Computed values

| formula | case | theory | remark | result |
|---|---|---|---|---|
| Si(100)-(2×1) with every dimer capped by one OH and one H, the OH groups aligned on one side of the row | C atom (in C2H4; bonded to 2 H and C, and to Si of the surface; one of 2 alike) of reacted C2H4 (inserted into a surface Si-Si bond), adsorbed at a surface density of 0.85 × 10¹⁴ per cm² | r²SCAN+rVV10 | other products may be lower | bond length C-H 1.10 Å; bond length C-C 1.53 Å; bond length C-Si (to the surface) 1.90 Å; height above the adsorbate-free surface's top heavy atom 0.0 Å |
| Ru(0001) with a quarter monolayer of atomic oxygen adsorbed at hcp hollows in a (2×2) arrangement | C atom (bonded to 3 H and C; one of 2 alike) of intact adsorbed iPrOH, adsorbed at a surface density of 0.99 × 10¹⁴ per cm² | r²SCAN+rVV10 | - | bond length C-H 1.09 Å; bond length C-C 1.51 Å; height above the adsorbate-free surface's top heavy atom 3.0 Å |